Computed values

| Formula | System | Theory | Remark | Result |
|---|---|---|---|---|
| the aqueous cleavage of the Si-O bond of Si(OSiH3)2(SiH3)-OSiH3 (a cluster model of silicon's native oxide) by OH⁻ | 3 further explicit waters, etchant at 1 mol/L, associative path | PBE0-D3(BJ)/SMD//B3LYP-D4 | this method missed its lab check | Gibbs free energy of the reactant complex relative to the separated reactants at 25 °C 41.4 kJ/mol; Gibbs free energy of the first transition state (Si-O bond formation) relative to the separated reactants at 25 °C 49.9 kJ/mol; G(adduct intermediate) − G(separated reactants) at 25 °C 9.6 kJ/mol; ΔG_TS2 relative to the free reactants (Si-O breaking, T = 25 °C) 31.6 kJ/mol; Gibbs energy ΔG of the post-reactive complex relative to the reactants at infinite separation (25 °C) -11.5 kJ/mol |
| Ge–Ge oxidation in Ge(GeH3)(OH)2–GeH3 (Ge cluster model) by CH3CO3H(aq) | multistep oxidation in 1 M etchant with 3 extra explicit solvent waters | r2SCAN-D4/SMD//B3LYP-D4 | this method missed its lab check | Gibbs free energy of the reactant complex relative to the separated reactants at 25 °C 10.9 kJ/mol; free energy of activation from the separated reactants to the first transition state at 25 °C (Ge–O bond formation with 2 hydrogen transfers) 58.0 kJ/mol; G(adduct intermediate) − G(separated reactants) at 25 °C 52.8 kJ/mol; Gibbs free energy change from the free reactants to the second transition state (Ge–O bond forms as the Ge–Ge and O–O bonds break) at 25 °C 62.0 kJ/mol; Gibbs energy ΔG of the post-reactive complex relative to the reactants at infinite separation (25 °C) -360.6 kJ/mol |
| wet-etch step in which aqueous OH⁻ breaks the Si-N bond of the SiCN cluster model Si(CH3)3-NHSiH3 | extra explicit waters: 3, etchant: 1 M, mechanism: associative | PBE0-D3(BJ)/SMD//B3LYP-D4 | this method missed its lab check | Gibbs free energy of the reactant complex relative to the separated reactants at 25 °C 25.2 kJ/mol; Gibbs free energy of the first transition state (Si-O bond formation) relative to the separated reactants at 25 °C 87.6 kJ/mol; G(adduct intermediate) − G(separated reactants) at 25 °C 83.5 kJ/mol; ΔG(TS2, Si–N cleavage + H transfer) vs. separated reactants at 25 °C 96.9 kJ/mol; Gibbs energy ΔG of the post-reactive complex relative to the reactants at infinite separation (25 °C) -12.0 kJ/mol |
| aqueous-phase OH⁻ attack cleaving the Ge–N linkage of the Ge(OH)3-NH2 cluster representing an oxidized germanium nitride surface | extra explicit waters: 3, etchant: 1 M, mechanism: associative | ωB97M-V/C-PCM//B3LYP-D4 | this method missed its lab check | Gibbs free energy of the reactant complex relative to the separated reactants at 25 °C -4.6 kJ/mol; G(TS1) − G(separated reactants) for Ge–O bond formation with H transfer at 25 °C 20.2 kJ/mol; free-energy difference at 25 °C (first intermediate, an adduct, minus separated reactants) -11.6 kJ/mol; G_rel of the 2nd TS (H transfer, 25 °C, reference: reactants at infinite separation) 7.8 kJ/mol; Gibbs free energy change from the separated reactants to the second intermediate, an adduct, at 25 °C -6.1 kJ/mol; relative Gibbs energy of the third transition state (hydrogen transfer, 25 °C, separated reactants = 0) -4.0 kJ/mol |
| H3PO4-assisted hydrolysis of the Si–N bond of SiF-NH at a corner of the Si4(NH)6 cage (silicon nitride cluster model, other corners H-terminated) in aqueous solution | extra explicit waters: 3, etchant: 1 M, mechanism: associative | r2SCAN-D4/SMD//B3LYP-D4 | this method missed its lab check | Gibbs free energy of the reactant complex relative to the separated reactants at 25 °C 9.0 kJ/mol; Gibbs free energy of the first transition state (Si-O bond formation) relative to the separated reactants at 25 °C 21.8 kJ/mol; free-energy difference at 25 °C (first intermediate, an adduct, minus separated reactants) -10.7 kJ/mol; Gibbs free energy change from the separated reactants to the second intermediate, an adduct, at 25 °C -26.2 kJ/mol; Gibbs free energy of the third intermediate (adduct) relative to the separated reactants at 25 °C -48.1 kJ/mol; Gibbs free energy of the fourth transition state (Si-N bond cleavage) relative to the separated reactants at 25 °C -43.5 kJ/mol |
| In(OH)2(H2O)–PH2 + H2O (aqueous In–P cleavage, InP cluster model) | neat H₂O, hydrolytic route, 2 added explicit H₂O | ωB97M-V/C-PCM//B3LYP-D4 | this method missed its lab check; includes the metal's uptake of water; the metal may hold too few waters | Gibbs free energy of the reactant complex relative to the separated reactants at 25 °C -13.8 kJ/mol; free energy ΔG at 25 °C of the first activated complex, for transfer of H, taking the separated reactants as zero 84.5 kJ/mol; ΔG of INT relative to isolated reactants at 25 °C (bond uncleaved, no new non-water ligand on the metal) 21.6 kJ/mol; ΔG_TS2 relative to the free reactants (In-P breaking, T = 25 °C) 36.5 kJ/mol; Gibbs energy ΔG of the post-reactive complex relative to the reactants at infinite separation (25 °C) 40.5 kJ/mol |
| wet-etch step in which aqueous OH⁻ breaks the Hf-O bond of the HfO2 cluster model Hf(OH)2F-OHf(OH)3 | extra explicit H2O: 3, etchant: 1 mol/L, reaction type: hydrolysis | r2SCAN-D4/SMD//B3LYP-D4 | this method missed its lab check; includes the metal's uptake of water; the metal may hold too few waters; forms with a further bridge, which can be much lower, were left out | Gibbs free energy of the reactant complex relative to the separated reactants at 25 °C -150.5 kJ/mol; ΔG‡ (Hf–O cleavage, 25 °C, vs. separated reactants) -98.8 kJ/mol; Gibbs energy ΔG of the post-reactive complex relative to the reactants at infinite separation (25 °C) -103.9 kJ/mol |
| hydrolysis of the Ge-Ge bond in Ge(GeH3)2(OH)-GeH3 (a cluster model of germanium) in aqueous solution | direct reaction in pure water with 3 more waters included explicitly, no intermediate adduct | r2SCAN-D4/SMD//B3LYP-D4 | this method missed its lab check | Gibbs free energy of the reactant complex relative to the separated reactants at 25 °C 10.7 kJ/mol; ΔG of the intermediate vs. separated reactants (bond broken, new group bound to the center, 25 °C) 121.2 kJ/mol; Gibbs energy ΔG of the post-reactive complex relative to the reactants at infinite separation (25 °C) 18.3 kJ/mol |
| Si-C cleavage by F⁻(aq) in Si(OH)3-CH2SiH3 (cluster model for SiC or SiCO) | no further explicit waters, etchant at 1 mol/L, associative path | ωB97M-V/SMD//B3LYP-D4 | this method missed its lab check; with so few waters the separated reactants lie too high, so the etchant seems too reactive | Gibbs free energy of the reactant complex relative to the separated reactants at 25 °C -33.6 kJ/mol; Gibbs free energy of the first transition state (Si-F bond formation) relative to the separated reactants at 25 °C -11.6 kJ/mol; G(adduct intermediate) − G(separated reactants) at 25 °C -32.5 kJ/mol; ΔG of TS2 vs. separated reactants (Si–C cleavage + H transfer, 25 °C) 51.9 kJ/mol; Gibbs energy ΔG of the post-reactive complex relative to the reactants at infinite separation (25 °C) -107.9 kJ/mol |
| aqueous oxidation of the Si-As bond of SiH2(OH)-AsH2 (a cluster model of arsenic-doped silicon) by HO2⁻ | multistep oxidation in 1 M etchant with 3 extra explicit solvent waters | DLPNO-CCSD(T)/CBS//B3LYP-D4 plus ωB97M-V/SMD solvation | this method missed its lab check | Gibbs free energy of the reactant complex relative to the separated reactants at 25 °C -12.6 kJ/mol; Gibbs free energy of the first transition state (Si-O bond formation) relative to the separated reactants at 25 °C 25.7 kJ/mol; G(adduct intermediate) − G(separated reactants) at 25 °C -5.9 kJ/mol; ΔG(TS2) vs. separated reactants (As–O forming, Si–As and O–O breaking, H transfer, 25 °C) 15.2 kJ/mol; Gibbs energy ΔG of the post-reactive complex relative to the reactants at infinite separation (25 °C) -391.3 kJ/mol |
| the aqueous oxidation of the Si-Si bond of Si(SiH3)2(OH)-SiH3 (a cluster model of silicon) by peracetic acid with HF | 3 further explicit waters, etchant at 1 mol/L, its parts already together, multistep oxidation | LC-ωPBE-D3(BJ)/SMD//B3LYP-D4 | this method missed its lab check | Gibbs free energy of the reactant complex relative to the separated reactants at 25 °C 20.1 kJ/mol; G(TS1) − G(separated reactants) for Si–O bond formation with H transfer at 25 °C 91.4 kJ/mol; G(adduct intermediate) − G(separated reactants) at 25 °C 84.5 kJ/mol; Gibbs free energy change from the free reactants to the second transition state (Si–O bond forms as the Si–Si and O–O bonds break) at 25 °C 102.0 kJ/mol; Gibbs energy ΔG of the post-reactive complex relative to the reactants at infinite separation (25 °C) -498.2 kJ/mol |
| the aqueous cleavage of the Ge-O bond of Ge(OH)2F-OSiH3 (a cluster model of SiGe's oxide) by F⁻ | 3 further explicit waters, etchant at 1 mol/L, associative path | PBE0-D3(BJ)/SMD//B3LYP-D4 | this method missed its lab check | Gibbs free energy of the reactant complex relative to the separated reactants at 25 °C 8.9 kJ/mol; Gibbs free energy of the first transition state (Ge-F bond formation) relative to the separated reactants at 25 °C 24.5 kJ/mol; free-energy difference at 25 °C (first intermediate, an adduct, minus separated reactants) -16.3 kJ/mol; relative free energy of TS2 at 25 °C (Ge-O bond formation, separated reactants taken as zero) 13.5 kJ/mol; Gibbs free energy change from the separated reactants to the second intermediate, an adduct, at 25 °C 8.2 kJ/mol; free energy at 25 °C of the third activated complex (2 hydrogen transfers) with the separated reactants taken as zero 37.8 kJ/mol |
| aqueous cleavage of the Zr-O bond of Zr(OH)3-OSi(OH)3 (a cluster model of a silicate of Zr) by acid hydrolysis with H3O⁺ | extra explicit H2O: 3, etchant: 1 mol/L, reaction type: hydrolysis | ωB97M-V/C-PCM//B3LYP-D4 | this method missed its lab check; includes the metal's uptake of water; the metal may hold too few waters; forms with a further bridge, which can be much lower, were left out | Gibbs free energy of the reactant complex relative to the separated reactants at 25 °C -82.3 kJ/mol; ΔG‡ (Zr–O cleavage, 25 °C, vs. separated reactants) 3.3 kJ/mol; Gibbs energy ΔG of the post-reactive complex relative to the reactants at infinite separation (25 °C) -49.8 kJ/mol |
| Si–N bond rupture in the Si(OSiH3)2(OH)-NHSiH3 cluster model of silicon oxynitride on reaction with H2O in aqueous medium | microsolvated by 3 additional waters, in pure water, associative channel | r2SCAN-D4/SMD//B3LYP-D4 | this method missed its lab check | Gibbs free energy of the reactant complex relative to the separated reactants at 25 °C 7.1 kJ/mol; Gibbs free energy of the first transition state (Si-O bond formation) relative to the separated reactants at 25 °C 48.5 kJ/mol; free-energy difference at 25 °C (first intermediate, an adduct, minus separated reactants) 45.9 kJ/mol; Gibbs free energy change from the separated reactants to the second intermediate, an adduct, at 25 °C 67.8 kJ/mol; Gibbs free energy of the third intermediate (adduct) relative to the separated reactants at 25 °C 19.2 kJ/mol; Gibbs energy ΔG of the post-reactive complex relative to the reactants at infinite separation (25 °C) -24.8 kJ/mol |
| Si–H cleavage reaction of SiH2F-H with OH⁻ in water | extra explicit waters: 3, etchant: 1 M, mechanism: associative | ωB97M-V/SMD//B3LYP-D4 | this method missed its lab check | Gibbs free energy of the reactant complex relative to the separated reactants at 25 °C 32.8 kJ/mol; G(adduct intermediate) − G(separated reactants) at 25 °C -21.5 kJ/mol; ΔG‡ of TS2 measured from the separated reactants at 25 °C (Si–H scission and 2 H transfers) 37.5 kJ/mol; Gibbs energy ΔG of the post-reactive complex relative to the reactants at infinite separation (25 °C) -101.6 kJ/mol |
| wet-etch step in which aqueous H2PO4⁻ breaks the Si-O bond of the SiO2 cluster model Si(OH)3-OSi(OH)3 | extra explicit waters: 3, etchant: 1 M, mechanism: associative | LC-ωPBE-D3(BJ)/SMD//B3LYP-D4 | this method missed its lab check | Gibbs free energy of the reactant complex relative to the separated reactants at 25 °C -11.7 kJ/mol; Gibbs free energy of the first transition state (Si-O bond formation) relative to the separated reactants at 25 °C 43.5 kJ/mol; G(adduct intermediate) − G(separated reactants) at 25 °C 32.2 kJ/mol; ΔG(TS2, Si–O cleavage + H transfer) vs. separated reactants at 25 °C 53.1 kJ/mol; Gibbs energy ΔG of the post-reactive complex relative to the reactants at infinite separation (25 °C) -4.6 kJ/mol |
| Si–F bond scission by OH⁻(aq) in the Si(SiH3)3–F cluster representing a halogen-etched Si surface | extra explicit waters: 4, etchant: 1 M, mechanism: associative | ωB97M-V/SMD//B3LYP-D4 | this method missed its lab check | Gibbs free energy of the reactant complex relative to the separated reactants at 25 °C 14.2 kJ/mol; G(adduct intermediate) − G(separated reactants) at 25 °C -22.6 kJ/mol; ΔG_TS2 relative to the free reactants (Si-F breaking, T = 25 °C) -3.0 kJ/mol; Gibbs energy ΔG of the post-reactive complex relative to the reactants at infinite separation (25 °C) -35.8 kJ/mol |
| aqueous SiH2F-GeH3 + F⁻ reaction (Si–Ge cleavage, SiGe cluster model) | extra explicit waters: 3, etchant: 1 M, mechanism: associative | DLPNO-CCSD(T)/CBS//B3LYP-D4 plus ωB97M-V/SMD solvation | this method missed its lab check | Gibbs free energy of the reactant complex relative to the separated reactants at 25 °C 40.6 kJ/mol; free-energy difference at 25 °C (first intermediate, an adduct, minus separated reactants) 6.0 kJ/mol; Gibbs free energy change from the separated reactants to the second intermediate, an adduct, at 25 °C 49.5 kJ/mol; TS3 free energy vs. free reactants (Si-Ge bond rupture, 25 °C) 53.0 kJ/mol; ΔG(isolated reactants → IM3) at 25 °C (bond broken and new group on the center in IM3) 25.3 kJ/mol; Gibbs free energy change at 25 °C from the separated reactants to transition state 4 (H-transfer step) 33.9 kJ/mol |
| the aqueous cleavage of the Si-F bond of Si(SiH3)3-F (a cluster model of silicon after a halogen's etch) by water | 6 further explicit waters, in pure water, associative path | r2SCAN-D4/SMD//B3LYP-D4 | this method missed its lab check | Gibbs free energy of the reactant complex relative to the separated reactants at 25 °C 22.4 kJ/mol; G(adduct intermediate) − G(separated reactants) at 25 °C 30.9 kJ/mol; ΔG(TS2, Si–F cleavage + H transfer) vs. separated reactants at 25 °C 50.9 kJ/mol; Gibbs energy ΔG of the post-reactive complex relative to the reactants at infinite separation (25 °C) 15.8 kJ/mol |
| wet-etch step in which aqueous NH2O⁻ breaks the Si-O bond of the SiO2 cluster model Si(OSiH3)F2-OSiH3 | extra explicit waters: 3, etchant: 1 M, mechanism: associative | ωB97M-V/SMD//B3LYP-D4 | this method missed its lab check | Gibbs free energy of the reactant complex relative to the separated reactants at 25 °C 21.8 kJ/mol; G(TS1) − G(separated reactants) for Si–O bond formation with H transfer at 25 °C 26.6 kJ/mol; free-energy difference at 25 °C (first intermediate, an adduct, minus separated reactants) -64.6 kJ/mol; relative free energy of TS2 at 25 °C (Si-O bond formation, separated reactants taken as zero) -20.5 kJ/mol; Gibbs free energy change from the separated reactants to the second intermediate, an adduct, at 25 °C -41.9 kJ/mol; TS3 free energy vs. free reactants (Si-O bond rupture, 25 °C) 5.4 kJ/mol |
| aqueous Si-N acid hydrolysis of Si(NH2)2F-NHSiH3 (SiN cluster model) with H3O⁺ | extra explicit waters: 6, etchant: 1 M, mechanism: associative | PBE0-D3(BJ)/SMD//B3LYP-D4 | this method missed its lab check | Gibbs free energy of the reactant complex relative to the separated reactants at 25 °C -3.5 kJ/mol; Gibbs free energy of the first transition state (Si-O bond formation) relative to the separated reactants at 25 °C 17.4 kJ/mol; free-energy difference at 25 °C (first intermediate, an adduct, minus separated reactants) -19.3 kJ/mol; Gibbs free energy change from the separated reactants to the second intermediate, an adduct, at 25 °C -24.5 kJ/mol; free energy at 25 °C of the third activated complex (2 hydrogen transfers) with the separated reactants taken as zero -27.1 kJ/mol; Gibbs free energy of the third intermediate (adduct) relative to the separated reactants at 25 °C -61.0 kJ/mol |
| aqueous Si(CH3)3-NHSiH3 + F⁻ reaction (Si–N cleavage, SiCN cluster model) | 3 extra explicit H2O, [etchant] = 1 M, direct route, no adduct | ωB97M-V/C-PCM//B3LYP-D4 | this method missed its lab check | Gibbs free energy of the reactant complex relative to the separated reactants at 25 °C 37.8 kJ/mol; transition-state free energy relative to infinitely separated reactants at 25 °C (Si–F bond forms as Si–N bond breaks, with H transfer) 112.2 kJ/mol; Gibbs energy ΔG of the post-reactive complex relative to the reactants at infinite separation (25 °C) 75.1 kJ/mol |
| wet-etch step in which HF and H3O⁺ in water jointly break the Si-N bond of the SiCN cluster model Si(OH)3-NHCH3 | 3 more waters included explicitly, 1 mol dm⁻³ etchant with its components already associated, proceeds associatively | ωB97M-V/SMD//B3LYP-D4 | this method missed its lab check | Gibbs free energy of the reactant complex relative to the separated reactants at 25 °C -33.6 kJ/mol; G(TS1) − G(separated reactants) for Si–F bond formation with H transfer at 25 °C -22.0 kJ/mol; G(adduct intermediate) − G(separated reactants) at 25 °C -71.8 kJ/mol; ΔG(TS2, Si–N cleavage + H transfer) vs. separated reactants at 25 °C -35.6 kJ/mol; Gibbs energy ΔG of the post-reactive complex relative to the reactants at infinite separation (25 °C) -123.7 kJ/mol |
| oxidation of the Si–Si bond in the silicon cluster model Si(SiH3)2(OH)–SiH3 by aqueous peracetic acid | multistep oxidation in 1 M etchant with 3 extra explicit solvent waters | ωB97M-V/SMD//B3LYP-D4 | this method missed its lab check | Gibbs free energy of the reactant complex relative to the separated reactants at 25 °C 21.7 kJ/mol; Gibbs free energy of the first transition state (Si-O bond formation) relative to the separated reactants at 25 °C 86.4 kJ/mol; G(adduct intermediate) − G(separated reactants) at 25 °C 78.0 kJ/mol; Gibbs free energy change from the free reactants to the second transition state (Si–O bond forms as the Si–Si and O–O bonds break) at 25 °C 87.3 kJ/mol; Gibbs energy ΔG of the post-reactive complex relative to the reactants at infinite separation (25 °C) -505.3 kJ/mol |
| attack of HF2⁻ on Si(OH)3-OAl(OH)2(H2O) (a cluster representing aluminum silicate) that breaks the Si–O bond in water | extra explicit waters: 3, etchant: 1 M, mechanism: associative | r2SCAN-D4/SMD//B3LYP-D4 | this method missed its lab check; includes the metal's uptake of water; the metal may hold too few waters; forms with a further bridge, which can be much lower, were left out | Gibbs free energy of the reactant complex relative to the separated reactants at 25 °C -34.6 kJ/mol; G(TS1) − G(separated reactants) for Si–F bond formation with H transfer at 25 °C 19.5 kJ/mol; free-energy difference at 25 °C (first intermediate, an adduct, minus separated reactants) 7.0 kJ/mol; free energy of the second transition state (3 hydrogen transfers) with respect to the isolated reactants at 25 °C 13.3 kJ/mol; Gibbs free energy change from the separated reactants to the second intermediate, an adduct, at 25 °C -8.5 kJ/mol; TS3 free energy vs. free reactants (Si-O bond rupture, 25 °C) 2.4 kJ/mol |
| reaction of H2F3⁻ with GeH(GeH3)2-H (a germanium cluster model) in water that breaks the Ge–H bond | 3 extra explicit H2O, [etchant] = 1 M, direct route, no adduct | LC-ωPBE-D3(BJ)/SMD//B3LYP-D4 | this method missed its lab check | Gibbs free energy of the reactant complex relative to the separated reactants at 25 °C 28.2 kJ/mol; Gibbs free energy of activation for Ge–F bond formation, Ge–H bond cleavage and H transfer at 25 °C relative to the separated reactants 141.5 kJ/mol; Gibbs energy ΔG of the post-reactive complex relative to the reactants at infinite separation (25 °C) 29.0 kJ/mol |
| aqueous cleavage of the Si-O bond of SiF3-OSO2OH (a cluster model of SiO2 in sulfuric acid) by H3PO4 | extra explicit waters: 3, etchant: 1 M, mechanism: associative | ωB97M-V/SMD//B3LYP-D4 | this method missed its lab check | Gibbs free energy of the reactant complex relative to the separated reactants at 25 °C -39.1 kJ/mol; Gibbs free energy of the first transition state (Si-O bond formation) relative to the separated reactants at 25 °C -31.0 kJ/mol; free-energy difference at 25 °C (first intermediate, an adduct, minus separated reactants) -57.1 kJ/mol; relative free energy of TS2 at 25 °C (Si-O bond formation, separated reactants taken as zero) -39.2 kJ/mol; Gibbs free energy change from the separated reactants to the second intermediate, an adduct, at 25 °C -70.1 kJ/mol; Gibbs energy of the third activated complex (breaking of the Si-O bond and transfer of H) minus that of the separated reactants at 25 °C -32.9 kJ/mol |
| aqueous etch step in which H3PO4 cleaves the Si-O bond of Si(OH)2-O in the ring cluster Si(OH)2O(SiH2O)2 used to model strained SiO2 | extra explicit waters: 3, etchant: 1 M, mechanism: associative | ωB97M-V/C-PCM//B3LYP-D4 | this method missed its lab check | Gibbs free energy of the reactant complex relative to the separated reactants at 25 °C 16.0 kJ/mol; Gibbs free energy of the first transition state (Si-O bond formation) relative to the separated reactants at 25 °C 68.8 kJ/mol; free-energy difference at 25 °C (first intermediate, an adduct, minus separated reactants) 49.2 kJ/mol; G_rel of the 2nd TS (H transfer, 25 °C, reference: reactants at infinite separation) 57.3 kJ/mol; Gibbs free energy change from the separated reactants to the second intermediate, an adduct, at 25 °C 46.6 kJ/mol; ΔG(separated reactants → TS3, 25 °C) for Si–O cleavage coupled with 2 H transfers 81.7 kJ/mol |
| Ge–Si oxidation by H2O2(aq) in SiGe modeled as the GeF3-SiH3 cluster | multistep oxidation in 1 M etchant with 3 extra explicit solvent waters | r2SCAN-D4/SMD//B3LYP-D4 | this method missed its lab check | Gibbs free energy of the reactant complex relative to the separated reactants at 25 °C 17.3 kJ/mol; relative Gibbs free energy of the intermediate at 25 °C (bond broken and not replaced, separated reactants = 0) -51.6 kJ/mol; Gibbs energy of the second transition state relative to the separated reactants (Ge-O forms, O-O breaks and H transfer, 25 °C) -38.7 kJ/mol; Gibbs energy ΔG of the post-reactive complex relative to the reactants at infinite separation (25 °C) -449.6 kJ/mol |
| reaction of HF with Ge(SiH3)2F–SiH3 (model compound for SiGe) that cleaves the Ge–Si linkage in aqueous solution | extra explicit waters: 3, etchant: 1 M, mechanism: associative | r2SCAN-D4/SMD//B3LYP-D4 | this method missed its lab check | Gibbs free energy of the reactant complex relative to the separated reactants at 25 °C 26.8 kJ/mol; G(adduct intermediate) − G(separated reactants) at 25 °C 32.1 kJ/mol; ΔG(TS2, Ge–Si cleavage + H transfer) vs. separated reactants at 25 °C 152.6 kJ/mol; Gibbs energy ΔG of the post-reactive complex relative to the reactants at infinite separation (25 °C) 9.4 kJ/mol |
| the aqueous cleavage of the Si-O bond of Si(OH)F2-OH by water | 3 further explicit waters, in pure water, associative path | LC-ωPBE-D3(BJ)/SMD//B3LYP-D4 | this method missed its lab check | Gibbs free energy of the reactant complex relative to the separated reactants at 25 °C 6.4 kJ/mol; Gibbs free energy of the first transition state (Si-O bond formation) relative to the separated reactants at 25 °C 30.3 kJ/mol; G(adduct intermediate) − G(separated reactants) at 25 °C 15.7 kJ/mol; G(TS2) − ΣG(isolated reactants) for Si–O bond breaking with 2 H transfers at 25 °C 65.6 kJ/mol; Gibbs energy ΔG of the post-reactive complex relative to the reactants at infinite separation (25 °C) 6.9 kJ/mol |
| aqueous-phase scission by HF2⁻ of the Si–O linkage in the Si(OH)3–OB(OH)3⁻ cluster representing borosilicate glass | extra explicit waters: 3, etchant: 1 M, mechanism: associative | ωB97M-V/SMD//B3LYP-D4 | this method missed its lab check; continuum solvation is poor at so high a charge | Gibbs free energy of the reactant complex relative to the separated reactants at 25 °C 6.8 kJ/mol; Gibbs free energy of the first transition state (Si-F bond formation) relative to the separated reactants at 25 °C 53.7 kJ/mol; G(adduct intermediate) − G(separated reactants) at 25 °C 43.5 kJ/mol; G(TS2) − ΣG(isolated reactants) for Si–O bond breaking with 2 H transfers at 25 °C 56.3 kJ/mol; Gibbs energy ΔG of the post-reactive complex relative to the reactants at infinite separation (25 °C) 4.8 kJ/mol |